Within PBEsol on rescaled r2SCAN geometries, cleavage through a sheet of Cd on Ir sites in the (111) plane of Ir (space group Fm$\bar{3}$m, no. 225) (Cd coverage 3.91 atoms nm⁻² or 1 per 4 primitive 1×1 cells, no net cell charge, cleavage through a 2.22 Å interlayer gap) (remark: not checked against measurements) is found to have a change in rigid work of separation per Cd atom relative to the pure crystal of -0.84 eV, a σ$_{max}$ of the rigid traction–separation curve (estimated at the r²SCAN peak position) of 39.2 GPa and a peak traction change Δσ$_{max}$/σ$_{max}$,0 relative to the pure crystal (estimated at the r²SCAN peak opening) of -12.5 %.
Within HSE06-D3(BJ)//r2SCAN+rVV10 with a CCSD(T) cluster correction, the reaction O-SiH2(NEt2)* + H2O → O-SiH(NEt2)(OH)* + H2 (co-reactant's ligand exchange; following O-H* + SiH2(NEt2)2 → O-SiH2(NEt2)* + HNEt2; the grafted Si is bonded to one O of the surface) on α-cristobalite SiO$_{2}$(101) with a single-silanol density of 4.9 nm⁻² (in-plane supercell area of 1.63 nm²) (remark: r2SCAN+rVV10 missed its lab check on barriers; a higher saddle may lie on the way) is found to have an intrinsic activation energy (adsorbed state to transition state) of 1.85 eV, a TS energy relative to isolated reactants of 1.13 eV and a transition-state energy relative to the adsorbed products of 1.74 eV.
Within BEEF-vdW on rev-vdW-DF2 geometries, an ordered monolayer of the alkyne C6H10 (Si-H* + R-C≡CH → Si-CH=CHR*, R = butyl) on (110) face of Si with one Si–H bond per top-layer atom (molecules packed at 4.79 per nm², 2 to a cell) (remark: not checked against measurements) is found to have a SAM formation energy per molecule vs the unfunctionalized surface and gas-phase precursor (negative if exothermic) of -2.04 eV.
an isolated slab with 8 metal-atom layers built from bulk ferroelectric Pca21 HfO$_{2}$ in the (101) orientation (polar c axis, 1 O replaced with F (2 F per O) on each face of a 36 Å² surface cell) was studied in PBEsol on r2SCAN+rVV10 geometries (remark: not checked against measurements; includes the effect of the field from its faces' net charge; the bare film is only metastable; it may have no barrier to the lower form; only metastable), where its reaction energy relative to the bare film per O replaced by 2 F, consuming HF and releasing H$_{2}$O (negative if favorable) equals -3.116 eV.
Mn on Pt's site in PtAl2 (space group Fm-3m) was studied in optB86b-vdW on r2SCAN geometries (remark: not checked against measurements), where its solution energy of Mn relative to bulk Mn and bulk Pt equals 3.23 eV.
The removal of one surface atom as GeCl2(g) on Ge(110) terminated with 1 ML H (one per top Ge atom) and loaded with 2.9 HCl/nm² (surface area of 1.36 nm² per cell) was studied in RPBE//r2SCAN+rVV10 (remark: not checked against measurements; a rebuilt layer, which a real surface needn't reach; an upper bound), where its removal energy at the easiest site found, with any ligands taken from the surface equals 0.11 eV.
the first transition state in the aqueous cleavage of the In-P bond of In(OH)2(H2O)-PH2 (a cluster model of InP) by acid hydrolysis with H3O⁺ (2 further explicit waters, etchant at 1 mol/L, hydrolysis; at this point: 3 H transfers) was studied in ωB97M-V/SMD//B3LYP-D4, where its In-P Wiberg bond order (bond to the leaving group) equals 0.73, its IAO charge on the central In atom equals 1.45 e and its charge of the departing P atom in the intrinsic atomic orbital basis equals -0.04 e.
Within optB86b-vdW on r2SCAN geometries, Ca on Si's site in ZrSi2 (space group Cmcm) (the lowest of the inequivalent sites) (remark: not checked against measurements) is found to have a solution energy of Ca relative to bulk Ca and bulk Si of 1.98 eV.
Within rev-vdW-DF2, Rh(hfac)(CO)2 adsorbed on Rh(211) precovered with 5.6 CO per nm² (1.78 nm² cell, hfac: hexafluoroacetylacetonate) is found to have a longest carbon-fluorine bond length in the adsorbate of 1.36 Å.
One impact of a neutral 25 eV Ar atom on β-Si$_{3}$N$_{4}$ (0001) face with 6.0 F/nm² plus 6.0 NH/nm² (0° incidence, line of flight 0.15 Å from H located 0.7 Å above the top and 0.52 Å from N located 0.2 Å under the top, surface temperature 0 K, at the frame of greatest force on the projectile) was studied in RPBE on r2SCAN geometries (remark: not checked against measurements; one trajectory, not a mean), where its potential energy with respect to the substrate at rest and the projectile at infinite separation equals 12.14 eV.
pyridine adsorbed on GaN(10-10), with one F on each top Ga and one H on each top N (intact molecule, surface coverage 1.01 nm^-2) was studied in RPBE-D3//r2SCAN+rVV10 (remark: not checked against measurements), where its E$_{ads}$ (negative for stable adsorption) equals -0.69 eV.
An Al atom (bonded to 1 F at 1.79 Å, 3 O at 1.83 to 1.90 Å and 1 As at 2.51 Å; bonded to the added F; 1.6 Å into the amorphous Al2O3 from the interface) at an As dangling bond (backed by two Ga and one In) with added F (charge -2; 0.7 Å into the amorphous Al2O3 from the interface) in a stack of Al$_{2}$O$_{3}$/In$_{0.5}$Ga$_{0.5}$As(110) was studied in r2SCAN ΔSCF on HSE06 geometries (remark: atoms' shifts narrowly missed their lab check; one small model of the interface; the alloy is an ordered stand-in; the passivant doesn't stay bonded at the defect; the defect has rebonded away from its first site; the frozen core made Al's shifts 12% off in test molecules), where its ΔBE(Al 2p) vs. the interior mean of defect-free amorphous Al$_{2}$O$_{3}$ equals -1.44 eV.
HF-mediated Si–Ge bond scission in the SiGe model cluster Si(OH)$_{3}$-Ge(GeH$_{3}$)$_{3}$ in water (extra explicit waters: 3, etchant: 1 M, mechanism: associative) was studied in ωB97M-V/C-PCM//B3LYP-D4 (remark: this method missed its lab check), where its relative Gibbs energy of the post-reaction complex (25 °C, separated reactants as zero) equals -68.8 kJ/mol.
Within r2SCAN+rVV10//rev-vdW-DF2, the reaction CHCHNH* → CHCHN* + H* on Ni/Si-terminated NiSi(010) (axes b < a < c) (remark: not checked against measurements) is found to have a reaction energy E$_{rxn}$, non-interacting separate adsorbates of 0.18 eV.
Within RPBE, CO adsorbed on bare Ru(10-10) (coverage 1.09 per nm², intact) is found to have a min. d(C–Ru), adsorbate C to surface Ru of 1.88 Å.
Within rev-vdW-DF2//r2SCAN+rVV10, the reaction GeH4(g) → GeH3* + H* (dissociative adsorption; GeH3 goes to the In rest atom and H to the In adatom) at an adatom and the nearest rest atom (bare In and bare In) on clean InN(0001)-2×2 with In adatoms (1.30 nm² cell) (remark: not checked against measurements; its electronic state is in doubt; the path was followed in a higher electronic state; the surface has already gained unpaired spins) is found to have an adsorption energy before reaction (negative if bound) of -0.33 eV.
Mn substituting for Mo ($\mathrm{Mn_{Mo}}$) in 2H-MoTe$_{2}$ (space group P6$_{3}$/mmc, no. 194) was studied in DD-RSH-CAM (remark: this charge state isn't settled), where its Mn–Te nearest-neighbour bond length for charge 0 equals 2.74 Å, its off-centre displacement of the Mn atom at charge 0 equals 0.10 Å, its Mn–Te nearest-neighbour bond length for charge -1 equals 2.73 Å, its off-centre displacement of the Mn atom at charge -1 equals 0.16 Å, its Mn–Te nearest-neighbour bond length for charge -3 equals 2.72 Å and its off-centre displacement of the Mn atom at charge -3 equals 0.02 Å.
Within G0W0@ωB97X-D3(BJ)//ωB97X-D3(BJ), gaseous MnBr(CO)4 (name: bromotetracarbonylmanganese) (remark: not checked against measurements) is found to have a BE of occupied level 7 (levels counted from the highest, degeneracies grouped) of 15.1 eV, a BE of occupied level 8 (levels counted from the highest, degeneracies grouped) of 15.2 eV, a BE of occupied level 9 (levels counted from the highest, degeneracies grouped) of 15.4 eV, a BE of occupied level 10 (levels counted from the highest, degeneracies grouped) of 16.4 eV, a BE of occupied level 11 (levels counted from the highest, degeneracies grouped) of 16.8 eV and a BE of occupied level 12 (levels counted from the highest, degeneracies grouped) of 17.4 eV.
Within RPBE//r2SCAN+rVV10, the etch step *In + *OH + HF(g) → *In-F + H2O(g) (HF turning OH into H2O; once the site has reacted with 1 HF) on bare bixbyite In2O3(111) (1.78 nm² cell) (remark: not checked against measurements) is found to have a reactant adsorption energy (negative if bound) of -0.61 eV, a reaction energy from separated reactants to separated products of -0.25 eV, a reaction energy from separated reactants to adsorbed products of -0.04 eV and a desorption energy E$_{des}$ of the volatile product of -0.21 eV.
Within LAK ΔSCF on r2SCAN geometries, an O atom (bonded to 3 Hf at 2.00 to 2.15 Å; 2.8 Å from the defect's centre; 3.1 Å into the amorphous HfO2 from the electrode's outer plane) at interstitial N (0.9 Å outside the electrode's outer plane) in a stack of amorphous HfO2 between Pt(111) electrodes (remark: atoms' shifts narrowly missed their lab check; one small model of the interface; the stack has a lower, rebuilt form; the oxide's binding energies are probably too high) is found to have an O 1s XPS peak position in binding energy (E$_{F}$ = 0, calibrated to one measured peak) of 529.28 eV.
An O atom (bonded to 1 Si at 1.63 Å, 1 Hf at 2.07 Å and 1 Zr at 2.29 Å; 2.3 Å from the defect's centre; 0.3 Å into the amorphous SiO2 from the SiO2/Hf0.5Zr0.5O2 interface nearest the channel's lower face) at an O vacancy (charge 0; 0.1 Å into the amorphous SiO2 from the SiO2/Hf0.5Zr0.5O2 interface nearest the channel's lower face) in a stack of Hf$_{0.5}$Zr$_{0.5}$O$_{2}$/SiO$_{2}$/Si(001) was studied in HSE06 ΔSCF (remark: atoms' shifts narrowly missed their lab check; one small model of the interface), where its O 1s BE shift vs. the same atom without the defect equals 0.09 eV.
Interstitial Ta diffusion in B$_{2}$Ti (space group P6/mmm, no. 191) was studied in RPBE on r2SCAN geometries (remark: not checked against measurements; may not be converged with the cell's size), where its highest saddle-point energy along the Ta diffusion path relative to bulk Ta equals 14.76 eV.
Within ωB97M-V//ωB97X-D3(BJ), the gas-phase dissociation IrCp(NCMe)⁺ (rearranged) → IrCp⁺ + MeCN (NCMe: acetonitrile) (remark: not checked against measurements) is found to have an energy change on dissociation at 0 K of 2.53 eV.
Within HSE, an O–Nb defect pair ($\mathrm{O_{i}}$–$\mathrm{Nb_{Zr}}$) in m-O$_{2}$Zr (charge 0, spin 1/2, about C1 symmetry, nucleus: Zr with 8 O at 2.05 to 2.38 Å, 2.19 Å from the atom with the most spin) (remark: this charge is never the stable one) is found to have a ⁹¹Zr nuclear quadrupole coupling constant (NQCC) of 21.8 MHz, a quadrupolar asymmetry parameter η$_{Q}$ of 0.62, an atomic spin population (Voronoi partitioning) of -0.015 electrons, an integrated s spin density inside the atomic PAW sphere of -0.003 electrons, an integrated p spin density inside the atomic PAW sphere of -0.001 electrons and a d contribution to the site's PAW-sphere spin magnetisation of -0.011 electrons.